Computed values

DFT (r2SCAN) run on SrCaTe2 (P4/mmm) finished: elastic Debye temperature = 232.4 K